First-principles data

r2SCAN predicts that the recoil ejection of HfF from the surface of rearranged form of amorphous HfO2 with F, then modified (added HF: 1.7 per nm²) (outward normal kick, whole HfF moiety, anchored by 4 Hf-F and 1 Hf-O bonds, Hf 1.84 Å below the highest atom, 1.19 nm² cell, 0 K) (remark: a learned potential made the glass) has a pre-kick mean Hf-F bond length to the surface of 2.09 Å, a Hf–O distance (bond to the surface, before recoil) of 1.95 Å, an intragroup Hf-F bond length before the kick of 1.90 Å, a Σq_Bader of the group before the kick of 2.02 e, a q(Hf) of the kicked atom (Bader partitioning, before recoil) of 2.71 e and an avg. Bader charge (bonded F neighbors, pre-kick) of -0.74 e.